When hexagonal CuBeAs (P63/mmc) is calculated with PET-MAD-S 1.6 (machine-learned potential), the volume is 14.5 Å³ per atom.
When orthorhombic HfGeTiO6 (Imm2) (same cell size and shape as HfZrTiO6) is calculated with r2SCAN, the mean distance to the nearest neighbour is 2.084 Å and the mean distance from the Ge site to its 8 nearest neighbours is 2.121 Å.
We ran bond-order (force field) on Cd4Se3Te (P3m1) (-1.2% biaxial strain in the (0001) plane) and found that its volume is 28.6 Å³ per atom.
When unstrained BN (zincblende, F-43m) is measured, the band gap is 6.4 eV (300 K). We ran PBE on zinc-blende boron nitride (ε_[110] = +2.4%, uniaxial) and found that its calculated band gap is 4.12 eV.
We ran PBEsol on tetragonal Mn2Pt3Ni3 (P4mm) (ε_[100] = +3%, uniaxial) and found that its volume is 12.9 Å³ per atom.
We ran PET-OMAD-S (machine-learned potential) on tetragonal Sc6AlB2Sb (P4/mmm) and found that its lowest optical phonon at the zone centre (negative if imaginary) is 102.0 cm⁻¹.
When orthorhombic KNa2Cl3 (Immm) (ε_[100] = +2%, uniaxial) is calculated with AM05, the energy relative to the unstrained cell is 0.915 meV/atom and the uniaxial stress, positive in tension is 0.553 GPa.
When Na5LiF6 (C2/m) is calculated with PBEsol (remark: doubtful: it includes the strain energy of another functional's geometry), the formation energy is -2.72 eV per atom.
When trigonal V2Mo2Se3Te5 (P3m1) is calculated with rev-vdW-DF2, the density is 6.966 g/cm³, the mean distance to the nearest neighbour is 2.636 Å, the lattice constant a is 3.463 Å, the lattice constant c is 26.82 Å and the mean distance from the V site to its 6 nearest neighbours is 2.605 Å.
When Ge3Si (R3m) is calculated with r2SCAN (remark: without LO-TO splitting), the highest zone-center phonon is 403 cm⁻¹.
We ran PBE on tetragonal SrPbTi2O6 (P4/mmm) and found that its lattice constant a is 3.954 Å, its lattice constant c is 7.915 Å, its density is 6.530 g/cm³ and its mean distance to the nearest neighbour is 2.136 Å.
When FePb2TaO6 (Fm-3m) (+1% biaxial strain in the (111) plane) is calculated with PET-OMat-S (machine-learned potential), the energy relative to the unstrained cell is 1.490 meV/atom and the mean in-plane stress, positive in tension is 1.291 GPa.